| crystal | symmetry | system | method | remark | result |
|---|---|---|---|---|---|
| IrCo2RuSi4 | Pmmm | - | DFT (LDA) | - | density of states within about 0.2 eV of the Fermi level 0.485 states/eV per atom |
| Sr5Ag | P4/mmm | biaxially strained by -1% in the (100) plane | DFT (LDA) | - | density of states within about 0.2 eV of the Fermi level 0.755 states/eV per atom; energy relative to the unstrained cell 1.395 meV/atom; mean in-plane stress, positive in tension -0.581 GPa |
| CoNiAs | P-62m | - | TPSS | - | density of states within about 0.2 eV of the Fermi level 0.700 states/eV per atom |
| SrAuSn2 | Cmcm | -2% uniaxial strain parallel to [100] | DFT-r2SCAN | - | density of states within about 0.2 eV of the Fermi level 0.318 states/eV per atom; energy relative to the unstrained cell 1.444 meV/atom; uniaxial stress, positive in tension -0.731 GPa |
| PtCu5Ti4 | P3m1 | - | DFT-HSE06 | - | density of states within about 0.2 eV of the Fermi level 0.575 states/eV per atom |
| Au2PbGa2 | P63/mmc | - | vdW-DF3-opt1 | doubtful | density of states within about 0.2 eV of the Fermi level 0.373 states/eV per atom |
| SrFe2Se6 | P-31m | - | DFT-r2SCAN | - | density of states within about 0.2 eV of the Fermi level 0.421 states/eV per atom; spin polarisation near the Fermi level -11.34 %; largest spin moment on one atom 3.038 μB |
| Ti2ZrRuN4 | P-6m2 | - | HSE03 | - | density of states within about 0.2 eV of the Fermi level 0.667 states/eV per atom |
| Zn8AlGa | C2/m | - | DFT (LDA) | - | density of states within about 0.2 eV of the Fermi level 0.291 states/eV per atom |
| Ti2Al2C3 | C2/m | +6.75% shear strain between [001] and [010] | WC | - | density of states within about 0.2 eV of the Fermi level 0.370 states/eV per atom |
| Ti4CoCu3 | Pmm2 | same cell size and shape as Sc4CoCu3 | BLYP | - | density of states within about 0.2 eV of the Fermi level 1.392 states/eV per atom |
| V7Mo | P4/mmm | same cell size and shape as Nb7Mo | MS0 | - | density of states within about 0.2 eV of the Fermi level 2.211 states/eV per atom |